First-principles data

crystal & space group & method & mean imaginary relative permittivity ε″ due to interband transitions in the 800–2500 nm range & mean absorption cross section per unit volume of a small sphere in water at wavelengths from 700 to 1350 nm [μm² per μm³] & mean absorption cross section per unit volume of a small sphere in water at wavelengths from 400 to 700 nm [μm² per μm³] \\
\hline
Al14Zn3Ta2Ge & P4/nmm, No. 129 & DFT (r2SCAN) & 107.8 & 2.0 & 8.4 \\